Computed values

Formula, Space group, Functional, Result
Sc4InGeC2, P-6m2, PBEsol, single-crystal elastic constant C33 196.5 GPa; single-crystal elastic constant C44 54.06 GPa; ν_VRH 0.234; polycrystalline longitudinal elastic wave velocity vl 6.212 km/s; transverse elastic wave velocity in the polycrystal 3.660 km/s; Debye temperature from elastic constants 468.4 K
magnesium mercury oxide Mg2HgO3, I4/mmm, PBEsol, single-crystal elastic constant C33 177.5 GPa; single-crystal elastic constant C44 54.64 GPa; ν_VRH 0.343; polycrystalline longitudinal elastic wave velocity vl 5.439 km/s; transverse elastic wave velocity in the polycrystal 2.659 km/s; Debye temperature from elastic constants 393.9 K
ordered Si2.5Ge1.5C, R3m, PBEsol, single-crystal elastic constant C33 260.3 GPa; single-crystal elastic constant C44 54.44 GPa; ν_VRH 0.276; Vickers hardness predicted by an empirical model 7.512 GPa; polycrystalline longitudinal elastic wave velocity vl 6.438 km/s; transverse elastic wave velocity in the polycrystal 3.579 km/s
Sc-Zr-Sn compound Sc3ZrSn2, P-4m2, PBEsol, single-crystal elastic constant C33 176.1 GPa; single-crystal elastic constant C44 33.11 GPa; unscreened plasma energy averaged over polarisation directions 2.396 eV; ωp (basal plane) 2.696 eV; ωp ∥ c 1.642 eV; ⟨ρλ⟩ (orientational average) 21.03 10⁻¹⁶ Ω m²